formula & case & method & remark & Ga 1s XPS binding energy shift (initial-state approximation) referenced to the mean of all Ga sites in the defect-free film [eV] & initial-state gallium 1s core-electron binding energy minus that of the same atom without the defect [eV] \\
\hline
amorphous InGaZnO4 (cooled at 270 K/ps) & Ga atom (neighbours O at 1.85, 1.86 and 1.87 Å; H at 1.57 Å; nearest metal Zn at 2.63 Å; 1.57 Å from the defect) at interstitial H (charge -1; as H on metal; nearest metals Ga at 1.6 Å, Ga at 2.0 Å, In at 2.6 Å, Zn at 3.5 Å and Zn at 3.5 Å) & DFT (r2SCAN) & not checked against measurements; a learned potential made the glass; usually not the lowest form at this charge; without the cell's charged background, about 0.2 eV higher per unit of positive charge; with the core hole its sign may differ & -0.08 & 0.17 \\